First-principles data

| compound | functional | ΔG_seg at grain boundaries [eV] | solute segregation energy at the strongest trapping site [eV] | volume increase per atom of solute in solid solution [Å3] |
|---|---|---|---|---|
| Pb dissolved in Cu at 700 K | DFT (r2SCAN) | -0.864 | -1.330 | 14.297 |
| Nb dissolved in Pt at 400 K | DFT (r2SCAN) | -0.101 | -0.204 | 1.523 |
| Au dissolved in Ag at 750 K | DFT (r2SCAN) | -0.083 | -0.073 | 0.170 |
| S dissolved in Rh at 850 K | DFT (r2SCAN) | -1.658 | -1.963 | 2.115 |